{"compound": "Ta3NbPd8", "space_group": "Immm", "method": "DFT (r2SCAN)", "ρ [g/cm3]": 13.01, "nearest-neighbor distance averaged over all atoms [angstrom]": 2.736, "cell length a [angstrom]": 4.748, "cell parameter along the b axis [angstrom]": 8.418, "c-axis lattice parameter [angstrom]": 9.496, "mean Ta–neighbor distance (10 nearest neighbors) [angstrom]": 2.759}
{"compound": "Al3B3N3SbP2", "space_group": "P31m", "method": "DFT (r2SCAN)", "ρ [g/cm3]": 3.804, "nearest-neighbor distance averaged over all atoms [angstrom]": 1.801, "cell length a [angstrom]": 5.599, "c-axis lattice parameter [angstrom]": 5.452, "mean P–neighbor distance (3 nearest neighbors) [angstrom]": 1.947, "mean Sb–neighbor distance (3 nearest neighbors) [angstrom]": 2.265}
{"compound": "PtPdSe3S", "space_group": "Cm", "method": "r²SCAN+D3(BJ)", "ρ [g/cm3]": 7.308, "nearest-neighbor distance averaged over all atoms [angstrom]": 2.452, "cell length a [angstrom]": 11.50, "cell parameter along the b axis [angstrom]": 3.635, "c-axis lattice parameter [angstrom]": 6.307, "conventional unit-cell parameter β [deg]": 100.5}
{"compound": "LaBiIn2O6", "space_group": "Pmn21", "method": "DFT (r2SCAN)", "ρ [g/cm3]": 8.019, "nearest-neighbor distance averaged over all atoms [angstrom]": 2.190, "cell length a [angstrom]": 8.206, "cell parameter along the b axis [angstrom]": 6.011, "c-axis lattice parameter [angstrom]": 5.655, "mean La–neighbor distance (8 nearest neighbors) [angstrom]": 2.613}
{"compound": "Mg8Ag6AlGa", "space_group": "I4/mmm", "method": "DFT (r2SCAN)", "ρ [g/cm3]": 5.349, "nearest-neighbor distance averaged over all atoms [angstrom]": 2.854, "cell length a [angstrom]": 4.742, "c-axis lattice parameter [angstrom]": 25.91, "mean Ga–neighbor distance (8 nearest neighbors) [angstrom]": 2.891, "mean Al–neighbor distance (8 nearest neighbors) [angstrom]": 2.891}
{"compound": "La4P4SeS3", "space_group": "Pmn21", "method": "DFT (r2SCAN)", "ρ [g/cm3]": 4.985, "nearest-neighbor distance averaged over all atoms [angstrom]": 2.683, "cell length a [angstrom]": 5.664, "cell parameter along the b axis [angstrom]": 5.770, "c-axis lattice parameter [angstrom]": 17.42, "mean S–neighbor distance (5 nearest neighbors) [angstrom]": 2.960}
{"compound": "Cd2Ta2O7", "space_group": "C2/m", "method": "DFT (r2SCAN)", "ρ [g/cm3]": 6.763, "nearest-neighbor distance averaged over all atoms [angstrom]": 1.936, "cell length a [angstrom]": 6.748, "cell parameter along the b axis [angstrom]": 9.413, "c-axis lattice parameter [angstrom]": 5.489, "conventional unit-cell parameter β [deg]": 100.2}
{"compound": "TaNb2Mo4W4", "space_group": "C2/m", "method": "DFT (r2SCAN)", "ρ [g/cm3]": 13.78, "nearest-neighbor distance averaged over all atoms [angstrom]": 2.742, "cell length a [angstrom]": 16.30, "cell parameter along the b axis [angstrom]": 3.186, "c-axis lattice parameter [angstrom]": 7.144, "conventional unit-cell parameter β [deg]": 105.2}
{"compound": "K2TaNbO6", "space_group": "I4mm", "method": "DFT-PBEsol", "ρ [g/cm3]": 5.849, "nearest-neighbor distance averaged over all atoms [angstrom]": 2.114, "cell length a [angstrom]": 5.627, "c-axis lattice parameter [angstrom]": 8.035, "mean Nb–neighbor distance (6 nearest neighbors) [angstrom]": 1.998, "mean Ta–neighbor distance (6 nearest neighbors) [angstrom]": 1.998}
{"compound": "KRbSn2S2O", "space_group": "C2/m", "method": "hybrid DFT (HSE06)", "ρ [g/cm3]": 3.328, "nearest-neighbor distance averaged over all atoms [angstrom]": 2.539, "cell length a [angstrom]": 10.78, "cell parameter along the b axis [angstrom]": 7.593, "c-axis lattice parameter [angstrom]": 6.383, "conventional unit-cell parameter β [deg]": 122.4}
{"compound": "Pd4Se2Te5S", "space_group": "P1", "method": "rVV10", "ρ [g/cm3]": 7.263, "nearest-neighbor distance averaged over all atoms [angstrom]": 2.671, "cell length a [angstrom]": 6.538, "cell parameter along the b axis [angstrom]": 6.601, "c-axis lattice parameter [angstrom]": 6.641, "avg. NN distance (S) [angstrom]": 2.532}
{"compound": "Zr2TiSnS2Se6", "space_group": "P1", "method": "rVV10", "ρ [g/cm3]": 4.879, "nearest-neighbor distance averaged over all atoms [angstrom]": 2.574, "cell length a [angstrom]": 7.134, "cell parameter along the b axis [angstrom]": 7.186, "c-axis lattice parameter [angstrom]": 7.538, "mean Sn–neighbor distance (6 nearest neighbors) [angstrom]": 2.758}
{"compound": "Co2PdPt", "space_group": "P-1", "method": "DFT-PBEsol", "ρ [g/cm3]": 13.59, "nearest-neighbor distance averaged over all atoms [angstrom]": 2.460, "cell length a [angstrom]": 4.798, "cell parameter along the b axis [angstrom]": 4.798, "c-axis lattice parameter [angstrom]": 5.018, "mean Pt–neighbor distance (13 nearest neighbors) [angstrom]": 2.689}
{"compound": "InGa3Al4N2P6", "space_group": "Cm", "method": "DFT (r2SCAN)", "ρ [g/cm3]": 3.573, "nearest-neighbor distance averaged over all atoms [angstrom]": 2.240, "cell length a [angstrom]": 25.50, "cell parameter along the b axis [angstrom]": 3.735, "c-axis lattice parameter [angstrom]": 6.516, "conventional unit-cell parameter β [deg]": 104.7}
{"compound": "Zn5Hg3Se4Te4", "space_group": "Cm", "method": "DFT (r2SCAN)", "ρ [g/cm3]": 6.495, "nearest-neighbor distance averaged over all atoms [angstrom]": 2.558, "cell length a [angstrom]": 14.88, "cell parameter along the b axis [angstrom]": 8.548, "c-axis lattice parameter [angstrom]": 7.056, "conventional unit-cell parameter β [deg]": 90.08}
{"compound": "Ba4LiAg3Hf2S10", "space_group": "P1", "method": "DFT-PBEsol", "ρ [g/cm3]": 5.522, "nearest-neighbor distance averaged over all atoms [angstrom]": 2.562, "cell length a [angstrom]": 7.049, "cell parameter along the b axis [angstrom]": 8.021, "c-axis lattice parameter [angstrom]": 9.100, "mean Li–neighbor distance (4 nearest neighbors) [angstrom]": 2.396}
{"compound": "FrCsTeCl6", "space_group": "F-43m", "method": "hybrid DFT (HSE06)", "ρ [g/cm3]": 3.663, "nearest-neighbor distance averaged over all atoms [angstrom]": 2.825, "cell length a [angstrom]": 10.81, "mean Fr–neighbor distance (12 nearest neighbors) [angstrom]": 3.825, "mean Cs–neighbor distance (12 nearest neighbors) [angstrom]": 3.825}
{"compound": "CsRbPdH4", "space_group": "P-4n2", "method": "DFT (r2SCAN)", "ρ [g/cm3]": 3.406, "nearest-neighbor distance averaged over all atoms [angstrom]": 2.056, "cell length a [angstrom]": 6.054, "c-axis lattice parameter [angstrom]": 8.749, "mean Cs–neighbor distance (8 nearest neighbors) [angstrom]": 3.087, "mean Rb–neighbor distance (8 nearest neighbors) [angstrom]": 3.087}
{"compound": "AuBe5-type HfNi5", "experimental value": "a = 6.69 Å (fcc)", "method": "DFT (r2SCAN)", "ρ [g/cm3]": 10.81, "nearest-neighbor distance averaged over all atoms [angstrom]": 2.458, "cell length a [angstrom]": 6.619, "mean Ni–neighbor distance (6 nearest neighbors) [angstrom]": 2.420}
{"compound": "InGa3Sc2N6", "space_group": "R3", "method": "DFT (r2SCAN)", "ρ [g/cm3]": 5.240, "nearest-neighbor distance averaged over all atoms [angstrom]": 1.992, "cell length a [angstrom]": 5.794, "c-axis lattice parameter [angstrom]": 16.28, "mean Sc–neighbor distance (4 nearest neighbors) [angstrom]": 2.073}
{"compound": "LaNpAu4Ge4", "space_group": "Cmmm", "method": "DFT-PBEsol", "ρ [g/cm3]": 12.34, "nearest-neighbor distance averaged over all atoms [angstrom]": 2.644, "cell length a [angstrom]": 6.115, "cell parameter along the b axis [angstrom]": 10.43, "c-axis lattice parameter [angstrom]": 6.135, "mean Np–neighbor distance (16 nearest neighbors) [angstrom]": 3.334}
{"compound": "Ni3PdTi4", "space_group": "Cm", "method": "DFT-PBEsol", "ρ [g/cm3]": 7.265, "nearest-neighbor distance averaged over all atoms [angstrom]": 2.533, "cell length a [angstrom]": 5.391, "cell parameter along the b axis [angstrom]": 8.593, "c-axis lattice parameter [angstrom]": 5.204, "conventional unit-cell parameter β [deg]": 116.0}
{"compound": "ZnCd3Se4", "space_group": "Amm2", "method": "hybrid DFT (HSE06)", "ρ [g/cm3]": 5.165, "nearest-neighbor distance averaged over all atoms [angstrom]": 2.564, "cell length a [angstrom]": 4.276, "cell parameter along the b axis [angstrom]": 10.54, "c-axis lattice parameter [angstrom]": 10.25, "mean Zn–neighbor distance (4 nearest neighbors) [angstrom]": 2.511}
{"compound": "ZrVMoGe2", "space_group": "Pmc21", "method": "DFT (r2SCAN)", "ρ [g/cm3]": 7.858, "nearest-neighbor distance averaged over all atoms [angstrom]": 2.560, "cell length a [angstrom]": 3.603, "cell parameter along the b axis [angstrom]": 6.662, "c-axis lattice parameter [angstrom]": 6.750, "mean V–neighbor distance (6 nearest neighbors) [angstrom]": 2.626}